According to DFT (PBEsol), monoclinic ordered Mg₀.₅CdZn₀.₅SO (space group Pm) has a compression modulus of 85 GPa.
At the PET-OMat-S (machine-learned potential) level, cubic CaMgAgEu (space group F4̄3m) (remark: not the ground state) shows a compression modulus of 28 GPa.
According to HISS, cubic IrCoCuAl (space group F4̄3m) has a compression modulus of 185 GPa.
At the DFT (PBEsol) level, rhombohedral ordered Mg₀.₄Zn₀.₆O (space group R3m) shows a compression modulus of 134 GPa.
At the revPBE0 level, Cd4SSeTe2 (space group I-42m) shows a compression modulus of 44 GPa.
According to DFT (PBEsol), orthorhombic HfFe₅ (space group Cmmm) has a compression modulus of 194 GPa.
At the MACE-MPA-0 (machine-learned potential) level, triclinic ordered InAl₀.₅Ga₀.₅Se₃ (space group P1) shows a compression modulus of 26 GPa.
According to r2SCAN+rVV10, monoclinic ordered GaGeTe₀.₅S₀.₅ (space group P2/m) has a compression modulus of 35 GPa.
At the DFT (PBEsol) level, tetragonal MgHf₂Ti (space group P4/mmm) shows a compression modulus of 82 GPa.
According to rVV10, trigonal Sn₂PtS₄Se₂ (space group P3m1) has a compression modulus of 41 GPa.
According to DFT (PBEsol), monoclinic PdAu₄Sn (space group C2/m) has a compression modulus of 152 GPa.
According to PET-OMAD-S (machine-learned potential), tetragonal ordered CdGe₀.₅Si₀.₅P₂ (space group I4̄) has a compression modulus of 76 GPa.
At the DFT-LDA level, Ca4N2HI (space group R-3m) shows a compression modulus of 62 GPa.
According to DFT (PBEsol), hexagonal Y₂ScGa₆ (space group P6/mmm) has a compression modulus of 75 GPa.
At the r2SCAN meta-GGA level, rhombohedral Ir₃Ni (space group R3̄m) (remark: doubtful) shows a compression modulus of 326 GPa.
At the DFT (PBEsol) level, tetragonal ordered IrIn₀.₅Al₀.₅ (space group P4/mmm) shows a compression modulus of 219 GPa.
At the MACE-MPA-0 (machine-learned potential) level, rhombohedral SrAgZnGa (space group R3m) shows a compression modulus of 39 GPa.
According to DFT (PBEsol), monoclinic Hf₂VCN₂ (space group Cm) has a compression modulus of 248 GPa.
At the DFT (PBEsol) level, triclinic MgIn₂Se₂Te₂ (space group P1) shows a compression modulus of 26 GPa.
At the MACE-MPA-0 (machine-learned potential) level, hexagonal SrAg₃AlGa (space group P6₃/mmc) shows a compression modulus of 53 GPa.
According to MACE-MPA-0 (machine-learned potential), rhombohedral Ta₂CuAl₃ (space group R3̄m) has a compression modulus of 179 GPa.
According to r2SCAN+rVV10, Ga2SnPbSe2 (space group R3m) (remark: doubtful: the cells may differ in a second way, such as a distortion that only some of them made, so their differences needn't come from the stated change) has a compression modulus of 36 GPa.
According to PET-MAD-S 1.6 (machine-learned potential), trigonal ordered Ga₁.₅Al₀.₅PBi (space group P3m1) has a compression modulus of 55 GPa.
At the PET-MAD-S 1.6 (machine-learned potential) level, Hg4STe3 (space group Pmm2) shows a compression modulus of 41 GPa.
According to DFT (PBEsol), tetragonal Zr₄TiZn (space group P4/mmm) has a compression modulus of 103 GPa.
At the DFT (PBEsol) level, monoclinic ZrTa₂VSi₂ (space group Cm) shows a compression modulus of 189 GPa.
At the DFT (PBEsol) level, monoclinic SiSe₂O₆ (space group P2₁/c) shows a compression modulus of 48 GPa.
According to MACE-MPA-0 (machine-learned potential), cubic ScHfRuCo (space group F4̄3m) has a compression modulus of 155 GPa.
According to PET-MAD-S 1.6 (machine-learned potential), tetragonal Zr₂TiAg (space group P4/mmm) (remark: doubtful: it relaxed to a cell whose proportions differ from the given one's by over 8%) has a compression modulus of 96 GPa.
According to rVV10, rhombohedral Pt₃S₄O₂ (space group R3) has a compression modulus of 60 GPa.
At the PET-OMAD-S (machine-learned potential) level, orthorhombic PbGe₃Si (space group Imm2) shows a compression modulus of 55 GPa.
According to DFT (PBEsol), orthorhombic ordered Mo₀.₅W₁.₅IrNi (space group Fmm2) has a compression modulus of 317 GPa.